With r2SCAN, we obtain for ZnNiGa2S4 [I-4] a density of 4.40 g/cm^3, an E_hull (compound itself excluded from the hull) of 119 meV/atom and an E_coh of 3.63 eV per atom.
Calculations on NaLi2Sb [Fm-3m] with r2SCAN+rVV10 yield a density of 3.38 g/cm^3, an E_hull (compound itself excluded from the hull) of -15 meV/atom and an E_coh of 2.49 eV per atom.
Calculations on RbPbF3 [Cmcm] with r2SCAN+rVV10 yield a density of 5.90 g/cm^3, an E_hull (compound itself excluded from the hull) of 53 meV/atom and an E_coh of 4.00 eV per atom.
Calculations on Li2MnO4Si [No. 121] with r2SCAN+U yield a density of 3.21 g/cm^3 and an E_hull (compound itself excluded from the hull) of 17 meV/atom.
With r2SCAN+rVV10, we obtain for Cl2CsFV [No. 63] a density of 3.70 g/cm^3 and an E_coh of 4.25 eV per atom.
Calculations on iron tin fluoride (FeSnF5) [No. 79] with r2SCAN yield a density of 4.09 g/cm^3, an E_hull (compound itself excluded from the hull) of 78 meV/atom and an E_coh of 4.21 eV per atom.
With r2SCAN+rVV10, we obtain for CsSbSe4Sr [No. 4] a density of 4.48 g/cm^3, an E_hull (compound itself excluded from the hull) of 16 meV/atom and an E_coh of 3.49 eV per atom.
Calculations on terbium niobium boride (Tb3Nb2B10) [No. 191] with PBE yield a density of 7.88 g/cm^3, an E_hull (compound itself excluded from the hull) of -37 meV/atom and a N(EF) of 0.17 per eV per atom.
With r2SCAN, we obtain for titanium iron boride (Ti3FeB5) [No. 63] a density of 5.02 g/cm^3, an E_hull (compound itself excluded from the hull) of 16 meV/atom, an E_coh of 6.47 eV per atom and a N(EF) of 0.23 per eV per atom.
Calculations on Mg2S4Si [No. 31] with r2SCAN yield a density of 2.08 g/cm^3, an E_hull (compound itself excluded from the hull) of 63 meV/atom and an E_coh of 4.11 eV per atom.
Calculations on yttrium osmium rhodium boride (Y2Os2Rh3B4) [No. 69] with r2SCAN yield a density of 10.03 g/cm^3, an E_hull (compound itself excluded from the hull) of -17 meV/atom, an E_coh of 6.65 eV per atom and a N(EF) of 0.41 per eV per atom.
With r2SCAN+rVV10, we obtain for tetragonal perovskite O3PbV a density of 7.71 g/cm^3, an E_hull (compound itself excluded from the hull) of 18 meV/atom and an E_coh of 5.49 eV per atom.
Calculations on NpRu2Ge2 [I4/mmm] with r2SCAN yield a density of 10.84 g/cm^3, an E_hull (compound itself excluded from the hull) of -62 meV/atom, an E_coh of 5.55 eV per atom and a N(EF) of 0.44 per eV per atom.
With r2SCAN+rVV10, we obtain for Sr(N3)2 [I422] a density of 2.80 g/cm^3, an E_hull (compound itself excluded from the hull) of 58 meV/atom and an E_coh of 4.65 eV per atom. As measured, Sr(N3)2 (Fddd) has a density of 2.73 g/cm³.
Calculations on AsEu5Nb4O20 [No. 15] with r2SCAN yield a density of 6.66 g/cm^3, an E_hull (compound itself excluded from the hull) of 0 meV/atom and an E_coh of 6.20 eV per atom.
Calculations on lithium strontium scandium telluride (LiSrScTe3) [No. 63] with r2SCAN+rVV10 yield a density of 5.10 g/cm^3 and an E_coh of 4.11 eV per atom.